GGA-PBEsol predicts that vacancy-compensated Ga-doped Hf0.5Zr0.5O2 (monoclinic, P21/c) with 6.25% Ga on cation sites and 1.56% vacancies on O sites (clamped to the polar phase's (001) plane at 0% biaxial strain, in its own lowest orientation, one quasi-random Hf15Zr15Ga2O63 cell) (remark: not checked against measurements) has a min(a_pc, b_pc, c_pc) of 5.023 Å, a length of the middle pseudocubic axis of 5.235 Å and a long-axis lattice parameter of the pseudocubic cell of 5.272 Å.
LDA predicts that monoclinic Hf0.5Zr0.5O2, space group P21/c (clamped to the polar phase's (101) plane at -1% biaxial strain, in its own lowest orientation, one quasi-random Hf16Zr16O64 cell) (remark: not checked against measurements; the monoclinic phase is strongly distorted) has a min(a_pc, b_pc, c_pc) of 4.947 Å, a length of the middle pseudocubic axis of 5.135 Å and a long-axis lattice parameter of the pseudocubic cell of 5.417 Å.
r²SCAN+rVV10 gives tetragonal (P42/nmc) Hf0.5Zr0.5O2 with Al on 6.25% of the cation sites and compensating vacancies on 1.56% of the O sites (clamped to the polar phase's (001) plane at +1% biaxial strain, in its own lowest orientation, one quasi-random Hf15Zr15Al2O63 cell) (remark: not checked against measurements; the tetragonal cell is distorted, and is tetragonal only on average) a min(a_pc, b_pc, c_pc) of 5.052 Å, a length of the middle pseudocubic axis of 5.069 Å and a long-axis lattice parameter of the pseudocubic cell of 5.293 Å.
HSE predicts that boron-doped tetragonal Hf0.5Zr0.5O2 (space group P42/nmc) with B on 6.25% of its cation sites and compensating vacancies on 1.56% of its O sites (stress-free, one quasi-random Hf15Zr15B2O63 cell) (remark: not checked against measurements; the tetragonal cell is distorted, and is tetragonal only on average) has a min(a_pc, b_pc, c_pc) of 5.083 Å, a length of the middle pseudocubic axis of 5.087 Å and a long-axis lattice parameter of the pseudocubic cell of 5.160 Å.
r²SCAN predicts that Sc/Nb co-doped tetragonal ZrO2 (P42/nmc) with 6.25% Sc and 6.25% Nb on the cation sites (stress-free, one quasi-random Zr28Sc2Nb2O64 cell) (remark: not checked against measurements) has a min(a_pc, b_pc, c_pc) of 5.082 Å, a length of the middle pseudocubic axis of 5.086 Å and a long-axis lattice parameter of the pseudocubic cell of 5.226 Å.
r²SCAN predicts that ZrO2 (polar orthorhombic Pca2₁) doped with Y on 6.25% of the cation sublattice and charge-balanced by vacancies on 1.56% of O sites (clamped to the polar phase's (001) plane at 0% biaxial strain, in its own lowest orientation, one quasi-random Zr30Y2O63 cell) (remark: not checked against measurements) has a min(a_pc, b_pc, c_pc) of 5.088 Å, a length of the middle pseudocubic axis of 5.126 Å and a long-axis lattice parameter of the pseudocubic cell of 5.296 Å.
GGA-PBEsol gives germanium-doped ZrO2, antipolar orthorhombic phase (Pbca), dopant concentration 6.25% of cation sites (clamped to the polar phase's (001) plane at -1% biaxial strain, in its own lowest orientation, one quasi-random Zr30Ge2O64 cell) (remark: not checked against measurements) a min(a_pc, b_pc, c_pc) of 4.982 Å, a length of the middle pseudocubic axis of 5.067 Å and a long-axis lattice parameter of the pseudocubic cell of 5.226 Å.
r²SCAN+rVV10 predicts that Y/Nb co-doped tetragonal ZrO2 (P42/nmc) with 3.12% Y and 3.12% Nb on the cation sites (stress-free, one quasi-random Zr30YNbO64 cell) (remark: not checked against measurements) has a min(a_pc, b_pc, c_pc) of 5.085 Å, a length of the middle pseudocubic axis of 5.089 Å and a long-axis lattice parameter of the pseudocubic cell of 5.206 Å.
LDA predicts that polar orthorhombic (Pca21) ZrO2 with Ti on 6.25% of the cation sites (clamped to the polar phase's (001) plane at +2% biaxial strain, in its own lowest orientation, one quasi-random Zr30Ti2O64 cell) (remark: not checked against measurements) has a min(a_pc, b_pc, c_pc) of 4.935 Å, a length of the middle pseudocubic axis of 5.095 Å and a long-axis lattice parameter of the pseudocubic cell of 5.305 Å.
r²SCAN+rVV10 predicts that HfO2:La,Al (P21/c monoclinic), La on 6.25% and Al on 6.25% of cation sites, compensating vacancies on 3.12% of O sites (stress-free, one quasi-random Hf28La2Al2O62 cell) (remark: not checked against measurements) has a min(a_pc, b_pc, c_pc) of 5.094 Å, a length of the middle pseudocubic axis of 5.180 Å and a long-axis lattice parameter of the pseudocubic cell of 5.272 Å.
LDA predicts that tetragonal (P42/nmc) Hf0.5Zr0.5O2 doped with Sn on 6.25% of the cation sites, plus uncompensated vacancies on 1.56% of the O sites (stress-free, one quasi-random Hf15Zr15Sn2O63 cell) (remark: not checked against measurements) has a min(a_pc, b_pc, c_pc) of 5.023 Å, a length of the middle pseudocubic axis of 5.024 Å and a long-axis lattice parameter of the pseudocubic cell of 5.124 Å.
r²SCAN+rVV10 gives monoclinic (P21/c) HfO2 with Y on 6.25% of the cation sites and Ta on 6.25% of the cation sites (clamped to the polar phase's (001) plane at 0% biaxial strain, in its own lowest orientation, one quasi-random Hf28Y2Ta2O64 cell) (remark: not checked against measurements) a min(a_pc, b_pc, c_pc) of 5.030 Å, a length of the middle pseudocubic axis of 5.239 Å and a long-axis lattice parameter of the pseudocubic cell of 5.249 Å.
r²SCAN+rVV10 gives vacancy-compensated monoclinic P21/c ZrO2 (12.5 cation% Al, 3.12% of O sites vacant) with the dopants in successively filled adjacent cation layers perpendicular to [010] of the polar phase (stress-free, Zr28Al4O62 cell) (remark: not checked against measurements; the monoclinic phase is strongly distorted) a min(a_pc, b_pc, c_pc) of 5.116 Å, a length of the middle pseudocubic axis of 5.139 Å and a long-axis lattice parameter of the pseudocubic cell of 5.324 Å.
LDA predicts that ZrO2 (polar orthorhombic Pca2₁) doped with Ba on 3.12% of the cation sublattice and charge-balanced by vacancies on 1.56% of O sites (clamped to the polar phase's (111) plane at +1% biaxial strain, in its own lowest orientation, one quasi-random Zr31BaO63 cell) (remark: not checked against measurements) has a min(a_pc, b_pc, c_pc) of 5.038 Å, a length of the middle pseudocubic axis of 5.069 Å and a long-axis lattice parameter of the pseudocubic cell of 5.254 Å.
r²SCAN gives polar o-Hf0.5Zr0.5O2 with 6.25% of the cations replaced by Si (clamped to the polar phase's (111) plane at 0% biaxial strain, in its own lowest orientation, one quasi-random Hf15Zr15Si2O64 cell) (remark: not checked against measurements) a min(a_pc, b_pc, c_pc) of 5.042 Å, a length of the middle pseudocubic axis of 5.055 Å and a long-axis lattice parameter of the pseudocubic cell of 5.298 Å.
r²SCAN predicts that orthorhombic ZrO2 (space group Pbca, antipolar) (clamped to the polar phase's (111) plane at +1% biaxial strain, in its own lowest orientation) (remark: not checked against measurements) has a min(a_pc, b_pc, c_pc) of 5.076 Å, a length of the middle pseudocubic axis of 5.117 Å and a long-axis lattice parameter of the pseudocubic cell of 5.297 Å.
r²SCAN+rVV10 predicts that silicon-doped ZrO2, antipolar orthorhombic phase (Pbca), dopant concentration 18.8% of cation sites (stress-free, one quasi-random Zr26Si6O64 cell) (remark: not checked against measurements) has a min(a_pc, b_pc, c_pc) of 4.983 Å, a length of the middle pseudocubic axis of 5.110 Å and a long-axis lattice parameter of the pseudocubic cell of 5.219 Å.
LDA gives antipolar orthorhombic Pbca Hf0.5Zr0.5O2 with a scandium cation fraction of 6.25% and a compensating oxygen-vacancy concentration of 1.56% of O sites (clamped to the polar phase's (111) plane at +2% biaxial strain, in its own lowest orientation, one quasi-random Hf15Zr15Sc2O63 cell) (remark: not checked against measurements) a min(a_pc, b_pc, c_pc) of 5.016 Å, a length of the middle pseudocubic axis of 5.071 Å and a long-axis lattice parameter of the pseudocubic cell of 5.220 Å.
r²SCAN gives Y/Ta co-doped tetragonal Hf0.5Zr0.5O2 (P42/nmc) with 6.25% Y and 6.25% Ta on the cation sites (clamped to the polar phase's (001) plane at -2% biaxial strain, in its own lowest orientation, one quasi-random Hf14Zr14Y2Ta2O64 cell) (remark: not checked against measurements; the tetragonal cell is distorted, and is tetragonal only on average) a min(a_pc, b_pc, c_pc) of 4.960 Å, a length of the middle pseudocubic axis of 5.167 Å and a long-axis lattice parameter of the pseudocubic cell of 5.314 Å.
r²SCAN gives antipolar orthorhombic (Pbca) HfO2 with Ti on 6.25% of the cation sites (clamped to the polar phase's (111) plane at +1% biaxial strain, in its own lowest orientation, one quasi-random Hf30Ti2O64 cell) (remark: not checked against measurements) a min(a_pc, b_pc, c_pc) of 5.017 Å, a length of the middle pseudocubic axis of 5.069 Å and a long-axis lattice parameter of the pseudocubic cell of 5.246 Å.
GGA-PBEsol predicts that non-polar orthorhombic (Pbcn) HfO2 with Pb on 3.12% of the cation sites and compensating vacancies on 1.56% of the O sites (stress-free, one quasi-random Hf31PbO63 cell) (remark: not checked against measurements) has a min(a_pc, b_pc, c_pc) of 4.914 Å, a length of the middle pseudocubic axis of 5.207 Å and a long-axis lattice parameter of the pseudocubic cell of 5.710 Å.
r²SCAN gives non-polar orthorhombic (Pbcn) Hf0.5Zr0.5O2 with Ge on 3.12% of the cation sites (stress-free, one quasi-random Zr16Hf15GeO64 cell) (remark: not checked against measurements) a min(a_pc, b_pc, c_pc) of 4.935 Å, a length of the middle pseudocubic axis of 5.210 Å and a long-axis lattice parameter of the pseudocubic cell of 5.710 Å.
r²SCAN+rVV10 predicts that indium-doped tetragonal HfO2 (space group P42/nmc) with In on 6.25% of its cation sites and compensating vacancies on 1.56% of its O sites (stress-free, one quasi-random Hf30In2O63 cell) (remark: not checked against measurements; the tetragonal cell is distorted, and is tetragonal only on average) has a min(a_pc, b_pc, c_pc) of 5.057 Å, a length of the middle pseudocubic axis of 5.078 Å and a long-axis lattice parameter of the pseudocubic cell of 5.178 Å.
GGA-PBEsol predicts that P21/c Hf0.25Zr0.75O2 with 6.25% of the cations replaced by Ge (stress-free, one quasi-random Zr23Hf7Ge2O64 cell) (remark: not checked against measurements) has a min(a_pc, b_pc, c_pc) of 5.107 Å, a length of the middle pseudocubic axis of 5.151 Å and a long-axis lattice parameter of the pseudocubic cell of 5.319 Å.